First-principles data

Ba4PdN (C2/m); r2SCAN+rVV10; occupation n_5p per Ba atom 6.0; centre of gravity of the occupied Ba 5p states with respect to the Fermi energy -14.10 eV; occupation n_4d per Pd atom 9.7; centre of gravity of the occupied Pd 4d states with respect to the Fermi energy -3.22 eV; occupation n_2p per N atom 4.7; centre of gravity of the occupied N 2p states with respect to the Fermi energy -1.95 eV